Calculated properties

1. interstitial-type O defect near the boundary of non-crystalline HfO$_{2}$ on non-crystalline Al$_{2}$O$_{3}$, 1.7 Å into the amorphous Al2O3 from interface 1, bonded to 2 Al + 1 Hf at charge +2, bonded to 3 Al at charge -2: HSE06 (remark: one site in one model; a metastable level; includes a wider rearrangement of the stack; its depth differs with its charge; this method missed its lab check; includes rebonding) charge transition level above the a-HfO$_{2}$ VBM for -1 → -2, at the fixed geometry of the initial charge state 4.49 eV, E(q = -2, geometry of q = -1) − E(q = -2, relaxed geometry) 2.82 eV, charge transition level above the a-HfO$_{2}$ VBM for -2 → -1, at the fixed geometry of the initial charge state 0.18 eV, E(q = -1, geometry of q = -2) − E(q = -1, relaxed geometry) 1.48 eV, configuration-coordinate difference ΔQ between the -1 and -2 charge states 23.5 amu^½ Å
2. N_O point defect close to the interface of amorphous Al$_{2}$O$_{3}$ on amorphous InGaZn$_{4}$O$_{7}$, 2.3 Å into the amorphous Al2O3 from interface 1, at a site bonded to 4 Al, Fermi level at the VBM of amorphous InGaZn4O7, against N2 molecules and O2 molecules: HSE06 (remark: one site in one model; includes a wider rearrangement of the stack; not converged with the cell's size; not checked against measurements) ΔH$_{f}$ (q = +5) -2.35 eV, ΔH$_{f}$ (q = +4) -1.92 eV, ΔH$_{f}$ (q = +3) -0.05 eV
3. amorphous InZnO_x (In/Zn = 2/1), O atom (neighbours In at 2.07 Å (which has 6 O), In at 2.17 Å (6 O), In at 2.18 Å (5 O), In at 2.30 Å (5 O); 3.93 Å from the defect) at an O vacancy holding one H (charge -1; as H on metal; the missing O was bonded to 4 In; nearest metals In at 2.0 Å, In at 2.2 Å, In at 2.3 Å, In at 2.6 Å and Zn at 3.5 Å): r2SCAN (remark: such values missed their lab check; a learned potential made the glass; it may ionize in a larger cell; metals trap two of the electrons, and in HSE06 such forms are almost never as stable as charge +1) ¹⁷O quadrupole coupling constant (C_Q) -2.23 MHz, quadrupole asymmetry parameter η 0.54
4. m-hafnium oxide, pair made of a tin substitutional on hafnium and the hydrogen interstitial, net spin 1 μB at charge 0 and 0 μB at charge -1, in a metastable form at charge 0: HISS (remark: one charge is never the lowest (negative U); it has rearranged away from the named sites; the host also self-traps holes; such values missed their lab check) classical (Franck-Condon) emission energy for radiative hole capture at charge -1 1.42 eV, E$_{opt}$ (vertical), hole photoionization to the valence band from charge 0 5.28 eV
5. cobalt disilicide in Fm-3m, phosphorus interstitial, most stable site, P takes a site of Co and pushes that atom out, P next to 1 Co and 8 Si, host Co displaced off the lattice sites: r2SCAN (remark: rough, from a coarse k-mesh) trace of the relaxation volume tensor 13.7 Å3
6. CHCCHCC adsorbed on Al/Co-terminated CoAl(110) precovered with 6.6 O per nm², 0.91 nm² cell: rev-vdW-DF2 (remark: this method missed its lab check on clean surfaces; the layer rearranges into a higher form than its reference, and a lower one may exist) reaction energy of formation from gaseous CH$_{4}$ and gaseous H$_{2}$ 6.88 eV, change in E$_{ads}$ with respect to the pristine surface (positive = less strongly bound) 0.91 eV
7. doubly H-occupied O vacancy in amorphous indium gallium oxide (In/Ga = 1/1), mean over sites: DD-PBE0 (remark: a learned potential made the glass; not checked against measurements) lowest E$_{m}$ for one H jump from metal to metal, charge 0 1.05 eV
8. bare MgO(100), C atom (bonded to 3 H and N; one of 4 alike) of intact adsorbed Hf(NEtMe)4, coverage 0.71 per nm²: PBEsol ΔSCF on r2SCAN+rVV10 geometries (remark: its lab check passed, but had no case like this) C 1s BE (vs. E$_{vac}$ of the adsorbate-free surface, one-point calibration to experiment) 289.87 eV
9. InP(110) (clean surface), adsorbed product of the step H2O → OH* + H* (H2O dissociates at a bond to H), coverage 0.68 per nm²: r2SCAN on r2SCAN+rVV10 geometries (remark: the product may have lower forms) adsorbate-induced VL shift vs. the surface before adsorption 0.27 eV
10. intermediate in the aqueous cleavage of the Si-C bond of SiF3-C2H5 (a cluster model of a low-k film, as made or after a plasma) by F⁻, 3 further explicit waters, etchant at 1 mol/L, associative path; at this point: adduct: B3LYP-D4/C-PCM length of the Si–C bond to the leaving group 1.899 Å, internuclear separation R(Si–O) of the new bond 2.094 Å, angle between the newly formed bond and the leaving-group bond 178 °
11. isolated slab with 8 metal-atom layers built from bulk non-polar Pbcn Hf$_{0.5}$Zr$_{0.5}$O$_{2}$ in the (011) orientation, indexed on a 4.9 × 5.7 × 5.2 Å cell, Hf and Zr in alternate planes, with 2 H2O taken up on each face per 38 Å² cell: PBEsol on r2SCAN+rVV10 geometries (remark: the same calculation in r2SCAN+rVV10 missed its lab check; it may have no barrier to the lower form; only metastable) surface energy γ (mean of both faces, relative to the crystal and free H2O at 0 K) 0.30 J/m2, binding energy per adsorbed H$_{2}$O relative to the pristine film (negative for favorable binding) -1.525 eV
12. surface reaction Mo(PF$_{3}$)$_{6}$_ads → Mo(PF$_{3}$)$_{5}$_ads + PF$_{3}$_ads on Mo(110) with an O precoverage of 6.8 × 10¹⁴ atoms/cm², 1.75 nm² cell: RPBE//rev-vdW-DF2 (remark: a bond is so stretched that an adsorbate may be little more than its pieces) reverse E$_{a}$ relative to isolated adsorbed products 0.08 eV
13. gas-phase dissociation CrCpF → CrF + Cp: CCSD(T)//ωB97X-D3(BJ) (remark: not checked against measurements) bond dissociation energy at 0 K 3.43 eV
14. WPt$_{2}$ in Immm: r2SCAN with spin–orbit coupling (remark: not checked against measurements) total Fermi surface area, summed over both spins 32.6 Å⁻², ⟨v$_{F}$⟩ 6.28 ×10⁵ m/s, Fermi-level DOS per atom 0.569 states/(eV atom)
15. clean rutile TiO$_{2}$(110), ordered monolayer of the phosphonic acid C11H25O4P (R-PO(OH)2 → RPO3H* + H*, R = 11-hydroxyundecyl, H* on a surface anion), 5.23 molecules per nm², 2 per cell: rev-vdW-DF2 (remark: this kind of calculation missed its lab check; sensitive to the slab's thickness; not every molecule is bonded to the surface; protons moved, so the layer isn't quite the equation's product) SAM thickness (uncoated surface's top atom to molecules' top atom, H atoms excluded) 16.9 Å
16. pristine Co(0001), C atom (in C2H5Zn; bonded to 2 H, C and Zn) of the adsorbed product of the step ZnEt2 → ZnEt* + Et*, coverage 1.19 per nm²: r2SCAN ΔSCF on r2SCAN+rVV10 geometries (remark: not checked against measurements; the product may have lower forms; the hole is probably overscreened in this small cell) core-level C 1s binding-energy shift (relative to C bonded to 2 H, C and Zn in gaseous ZnEt2, after adding the adsorbate-free surface's work function) -1.18 eV, final-state (screening) part of the C 1s shift (relative to C bonded to 2 H, C and Zn in gaseous ZnEt2, after adding the adsorbate-free surface's work function) -2.10 eV
17. zinc blende AlN with In on 12.5% of the cation sites and Gd on 12.5% of the cation sites, stress-free, one quasi-random Al36In6Gd6N48 cell: r2SCAN+rVV10 (remark: the same calculation in HSE06 missed its lab check; 4f levels left out) calculated band gap (counting any defect levels) 2.91 eV
18. a-In–Ga–Zn–O with cation ratio In:Ga:Zn = 2:1:2, Zn atom (bonded to 4 O; 2.98 Å from the defect) at interstitial H (charge +1; as a hydroxyl; nearest metals In at 2.5 Å, In at 2.5 Å, In at 2.7 Å, Zn at 3.0 Å and In at 3.3 Å): r2SCAN (remark: not checked against measurements; a learned potential made the glass; without the cell's charged background, about 0.2 eV higher per unit of positive charge; with the core hole its sign may differ) initial-state ΔBE(Zn 1s) vs. the Zn mean in the defect-free film 0.10 eV, initial-state contribution to the Zn 1s binding energy shift, referenced to the same atom with no defect present 0.04 eV
19. CpH(ads) on Rh(100): r2SCAN+rVV10//rev-vdW-DF2 (remark: the same calculation in rev-vdW-DF2 missed its lab check) E$_{ads}$ (negative if bound) -3.05 eV, reaction energy of formation from gaseous CH$_{4}$ and gaseous H$_{2}$ 3.71 eV
20. gaseous Hf(MeCp)2Me, name: methylbis(methylcyclopentadienyl)hafnium: G0W0@ωB97X-D3(BJ)//ωB97X-D3(BJ) (remark: not checked against measurements) E$_{B}$ of occupied level 7 (numbered from the HOMO, degenerate levels grouped) 12.7 eV, E$_{B}$ of occupied level 8 (numbered from the HOMO, degenerate levels grouped) 13.4 eV, E$_{B}$ of occupied level 9 (numbered from the HOMO, degenerate levels grouped) 13.4 eV, E$_{B}$ of occupied level 10 (numbered from the HOMO, degenerate levels grouped) 13.6 eV, E$_{B}$ of occupied level 11 (numbered from the HOMO, degenerate levels grouped) 14.5 eV, E$_{B}$ of occupied level 12 (numbered from the HOMO, degenerate levels grouped) 14.6 eV
21. cubic yttrium oxide in Ia-3, pair made of a calcium substitutional on yttrium and a hafnium substitutional on yttrium, charge -1, spin 1/2, on the Y site with 6 O at a mean 2.28 Å and the Y site with 6 O at a mean 2.28 Å, about C1 symmetry, nucleus: Ca with 6 O at 2.35 to 2.46 Å, part of the defect, 5.4 Å from the atom with the most spin: r2SCAN on HSE06 geometries (remark: the isotropic part lacks core polarization) ⁴³Ca Fermi-contact hyperfine constant -0.65 MHz, anisotropic ⁴³Ca hyperfine constant b (A∥ = a + 2b) -0.02 MHz
22. clean (10-10) face of GaN in which one magnesium atom occupies the nearest like surface site sharing no bond with the reaction site, reaction Ga(CH3)3(g) → Ga(CH3)2* + CH3* (dissociative adsorption; Ga(CH3)2 goes to the N atom and CH3 to the Ga atom) at two bonded surface atoms (bare Ga and bare N), 1.32 nm² cell: transition-state theory on RPBE//r2SCAN+rVV10 (remark: r2SCAN+rVV10 missed its lab check on barriers; a lower path may exist) log10 of the rate in s⁻¹ per unoccupied site for gas-phase reactant at 1 Torr crossing the barrier at 1100 °C 0.5
23. bare β-Si3N4(10-10), surface N atom (bonded to 4 Si; 1.9 Å below the adsorbate-free surface's top heavy atom; one of 2 alike) beside reacted InMe3 (split into CH3In (on N) and 2 × CH3 (on Si)), coverage 0.76 per nm²: HSE06 ΔSCF on r2SCAN+rVV10 geometries (remark: its lab check passed, but had no case like this; other products may be lower) N 1s BE (vs. E$_{vac}$ of the adsorbate-free surface, one-point calibration to experiment) 404.00 eV, N 1s core-level shift with respect to the substrate line 0.42 eV
24. a-In–Ga–Zn–O with cation ratio In:Ga:Zn = 1:4:1, O atom (bonded to 3 Ga; 2.98 Å from the defect) at an O vacancy (charge 0; the missing O was bonded to 3 Ga; nearest metals Ga at 1.5 Å, Ga at 1.7 Å, Ga at 2.5 Å, Ga at 3.3 Å and Ga at 3.5 Å): HSE06 on r2SCAN geometries (remark: such values missed their lab check; a learned potential made the glass) ¹⁷O quadrupole coupling constant (C_Q) 4.85 MHz
25. indium gallium zinc oxide in R3m, chromium substitutional on zinc, ordered model, charge +2, 2 unpaired electrons: HSE06 (partly with r2SCAN force constants) + T-matrix (remark: not checked against measurements; the defect's scattering is probably a little low; a charged defect's resonance can depend on the cell's size; leaves out scattering by the defect's spin or reorientation; the real, disordered material conducts heat much less well) lowest resonance frequency of phonon scattering from scattering phase shifts, sharp and broad resonances alike 2.5 THz
26. a-In–Ga–Zn–O with cation ratio In:Ga:Zn = 2:1:1, O atom (bonded to 3 In and 1 Ga; 2.98 Å from the defect) at an O vacancy holding two H (charge 0; as two H on metals; the missing O was bonded to 3 In; nearest metals In at 1.9 Å, In at 2.1 Å, In at 2.3 Å, In at 3.1 Å and Ga at 3.4 Å): r2SCAN (remark: not checked against measurements; a learned potential made the glass; with the core hole its sign may differ) initial-state ΔBE(O 1s) vs. the O mean in the defect-free film 0.06 eV, initial-state contribution to the O 1s binding energy shift, referenced to the same atom with no defect present -0.14 eV
27. argutite (germanium dioxide), mercury substitutional on germanium, charge +1, spin 1/2, about D2h symmetry, nucleus: O with 3 Ge at 1.86 to 1.89 Å, 4.38 Å from the atom with the most spin, mean of 2 alike: DD-PBE0 on HSE06 geometries ¹⁷O hyperfine coupling (A$_{xx}$ + A$_{yy}$ + A$_{zz}$)/3 -12.5 MHz, anisotropic ¹⁷O hyperfine coupling constant b (A∥ = a + 2b) -7.19 MHz, ¹⁷O quadrupole coupling constant 8.12 MHz, Voronoi atomic spin population ρ 0.039 electrons
28. AlN in the flat-layer P6_3/mmc-type hexagonal structure (planarity imposed), with Mg on 25% and W on 8.33% of cation sites, stress-free, one quasi-random Al32Mg12W4N48 cell: HSE06 on r2SCAN+rVV10 geometries (remark: not checked against measurements) VBO vs. wurtzite phase, anion-site alignment 0.25 eV, E$_{CBM}$ − E$_{CBM}$(wurtzite), aligned at the anions -0.64 eV
29. substitutional C on an O site with added H near the amorphous SiO$_{2}$/amorphous InGaZnO$_{4}$ interface, 1.2 Å into the amorphous SiO2 from interface 1: r2SCAN (remark: one site in one model; the passivant doesn't stay bonded at the defect; includes a wider rearrangement of the stack; an unsure charge correction; the same calculation in HSE06 missed its lab check) (+7/+5) charge transition level above the a-InGaZnO$_{4}$ VBM 0.11 eV, (+5/0) charge transition level above the a-InGaZnO$_{4}$ VBM 1.42 eV
30. In$_{2}$O$_{3}$ in the amorphous state, O atom (bonded to 4 In; 3.00 Å from the defect) at interstitial H (charge -1; as a hydroxyl; nearest metals In at 2.5 Å, In at 2.6 Å, In at 2.8 Å, In at 2.9 Å and In at 3.3 Å): r2SCAN (remark: not checked against measurements; a learned potential made the glass; it may ionize in a larger cell; metals trap two of the electrons, and in HSE06 such forms are almost never as stable as charge +1; without the cell's charged background, about 0.2 eV higher per unit of positive charge; with the core hole its sign may differ) initial-state ΔBE(O 1s) vs. the O mean in the defect-free film 0.26 eV, initial-state contribution to the O 1s binding energy shift, referenced to the same atom with no defect present 0.27 eV
31. rhodium aluminide in Pm-3m, zinc diffusion by exchange with a vacancy, on Rh's site, paired with a vacancy of Rh: RPBE on r2SCAN geometries (remark: not checked against measurements) solute–vacancy binding energy (positive = attractive) 0.13 eV
32. an extra Ga atom in densified amorphous SiO2, charge 0, mean over cells' lowest sites: r2SCAN (remark: the glass is a bond-switching model) QTAIM charge of Ga 0.67 e, M$_{tot}$ 1 Bohr magnetons